Crystal, System, Method, Remark, Thermodynamic charge-state transition energy (+1/0) measured from the valence band top of amorphous La2O3 [eV], E_CBM(a-La2O3) − ε(+1/0) [eV], Thermodynamic charge-state transition energy (+1/0) measured from the valence band top of amorphous SiO2 [eV], E_CBM(a-SiO2) − ε(+1/0) [eV]
interstitial H near the interface of amorphous La2O3 on amorphous SiO2, "4.0 Å into the amorphous La2O3 from interface 1, bonded to 1 La + 1 O at charge +1, bonded to 3 La at charge -1", HSE06, "one site in one model; a metastable level; the H stays a proton, with its electrons on the stack's own atoms; a charge may be bound only by the small cell; this method missed its lab check", 4.12, 0.60, 6.25, 1.23